Computed values

the formation of [Ru(C₂F₃O₂)(H₂O)₅]²⁺ from [Ru(H₂O)₆]³⁺ and C₂F₃O₂⁻ in aqueous solution with release of H₂O (ligand, in any protonation state: trifluoroacetate) was studied in ωB97M-V/SMD//B3LYP-D4 with no outer waters (remark: this method missed its lab check; the method's mean absolute error on like measurements is 8.1 log units), where its log₁₀ K_bind (25 °C) equals 8.7 and its standard reaction free energy ΔG° at 25 °C equals -49.5 kJ/mol.
the first intermediate in the aqueous cleavage of the Si-Ge bond of Si(OSiH3)3-GeH3 (a cluster model of SiGe under its native oxide) by F⁻ (3 further explicit waters, etchant at 1 mol/L, associative path; at this point: adduct) was studied in B3LYP-D4/C-PCM, where its Si–Ge(leaving group) distance equals 2.399 Å, its silicon–fluorine distance in the new bond equals 1.759 Å and its angle between the newly formed bond and the leaving-group bond equals 86 deg.
Within PBEsol + a wind-force scattering model, the jump of one solute Ge atom into a neighboring Mo vacancy in Mo (Im-3m) (2.73 Å jump with fractional vector 0.5, 0.5, 0.5) (remark: the same calculation in r2SCAN missed its lab check; its sign is often wrong in transition metals) is found to have a K (= Z*_w·ρ, j ∥ jump direction, negative along the electron flow) of 60 μΩ-cm.
gaseous W(O)H(OiPr) (name: hydrido(isopropoxo)oxotungsten) was studied in ωB97M-V//ωB97X-D3(BJ) (remark: not checked against measurements), where its EA_adiab equals 1.07 eV.
Within RPBE//rev-vdW-DF2, the reaction SiH2Cl* → SiH2* + Cl* on Ru(0001) is found to have an energy barrier for the surface reaction from the adsorbed initial state of 0.50 eV.
the isolated neutral Br–Pd diatomic system (zero of energy at infinitely separated atoms, lowest electronic state obtained) was studied in scalar-relativistic CCSD(T) (remark: not checked against measurements; less sure, as one determinant describes the pair poorly), where its interaction potential at an internuclear distance of 0.5 Å equals 2362.5 eV.
Within a collision-limit estimate on ωB97M-V//PBE0-D3(BJ), the gas-phase reaction ScFCl2 → ScCl2 + F (remark: not checked against measurements) is found to have an upper-limit estimate of log10(k_∞ / s⁻¹) at T = 200 °C of -54.1, an upper-limit estimate of log10(k_∞ / s⁻¹) at T = 300 °C of -41.7 and an upper-limit estimate of log10(k_∞ / s⁻¹) at T = 400 °C of -33.1.
The reaction Zr(acac)3* + Hacac(g) → Zr(acac)4* + H* (on O) at a top Zr atom (originally bonded to 6 O) on bare monoclinic ZrO2(-111) (1.33 nm² cell) was studied in r²SCAN+rVV10 (remark: not checked against measurements; a state may be metastable; crowded by its periodic images), where its ΔE_uptake of the ligand equals -1.10 eV.
the surface reaction SiI₃OC(CH₃)(CHC(CH₃)(O))(ads) → acac(ads) + SiI₃(ads) on NiSi₂(111) with Si termination (acac: acetylacetonate) was studied in harmonic transition-state theory on RPBE//rev-vdW-DF2 (remark: only an estimate, as no saddle converged), where its 300 °C reverse rate constant per site at unit coverages, log10(k/s⁻¹) equals -0.5 and its common logarithm of the reaction probability per molecule striking the surface from the gas at 300 °C equals -13.0.
a bilayer of WSSe (S-W-Se from the bottom) on WSe2 midway between AbA BaB and AbA CbC stacking (stacking listed bottom to top, anions in uppercase, layers strained to a common in-plane lattice constant) was studied in HSE06-D3(BJ) on r²SCAN+rVV10 geometries (remark: not checked against measurements; sensitive to the layer spacing, which this method didn't relax), where its total energy referenced to the AbA BaB-stacked structure equals 36.49 meV per unit cell.
Ru on the Ti site in macedonite (PbTiO₃) was studied in r²SCAN (remark: the spin is unsure), where its unpaired electron count at charge +2 equals 2, its unpaired electron count at charge +1 equals 3, its unpaired electron count at charge 0 equals 2, its unpaired electron count at charge -1 equals 1, its unpaired electron count at charge -2 equals 0.0 and its on-site magnetic moment of Ru in the +2 charge state, integrated over the PAW sphere equals 1.29 μB.
Substitutional Zn in Si (charge 0, spin 1, about C3v symmetry, nucleus: Si with 4 Si at 2.33 to 2.36 Å, 3.95 Å from the atom with the most spin, mean of 3 alike) was studied in r²SCAN on HSE06 geometries (remark: the ground state is unsure; sensitive to the k-mesh), where its Voronoi atomic spin population ρ equals 0.009 electrons.
the entrance-channel complex of the protolysis WCl₅(g) + (CH₃)₂NNH₂(g) → W(CH₃N(CH₃)NH)Cl₄(g) + HCl(g) (spin multiplicity 2) was studied in r²SCAN-D4//ωB97X-D3(BJ) (remark: not checked against measurements; strong spin-orbit coupling is left out), where its relative enthalpy at 298 K (vs. separated reactants) equals -112.7 kJ/mol.
CCHCHC* → CCHCC* + H* on Co(0001) was studied in harmonic transition-state theory on optB88-vdW//rev-vdW-DF2 (remark: the same calculation in rev-vdW-DF2 missed its lab check on barriers), where its log₁₀ of the forward rate constant k_f (s⁻¹) at 200 °C equals -0.7, its log₁₀ of the forward rate constant k_f (s⁻¹) at 300 °C equals 1.8, its log₁₀ of the forward rate constant k_f (s⁻¹) at 400 °C equals 3.5 and its 300 °C reverse rate constant per site at unit coverages, log10(k/s⁻¹) equals 4.3.
As on the N site in AlN (N_defect = 1E+20 cm-3, zero defect charge) was studied in HSE06 (partly with r²SCAN force constants) + T-matrix and Boltzmann transport (remark: the same calculation in r2SCAN missed its lab check), where its average defect scattering rate of 2 THz phonons from the force-constant difference alone equals 0.31 ns⁻¹, its average defect scattering rate of 3 THz phonons from the force-constant difference alone equals 2.0 ns⁻¹, its average defect scattering rate of 4 THz phonons from the force-constant difference alone equals 9.0 ns⁻¹, its average defect scattering rate of 6 THz phonons from the force-constant difference alone equals 150 ns⁻¹, its average defect scattering rate of 8 THz phonons from the force-constant difference alone equals 110 ns⁻¹ and its average defect scattering rate of 12 THz phonons from the force-constant difference alone equals 85 ns⁻¹.
S substituting for W at the coincidence interface of tetragonal WSi2(110) with Si-terminated 3C-SiC(111) (substitution at the most compressed W site, coverage one solute per 0.71 nm², 4 and 9 surface cells matched, relative rotation 0.2°, SiC strained -1.7% and -2.5%) was studied in r²SCAN (remark: not checked against measurements; an idealized interface, with no sites tried inside the SiC), where its energy of the segregated solute minus that of the solute on a substitutional site in bulk WSi₂ equals -2.71 eV.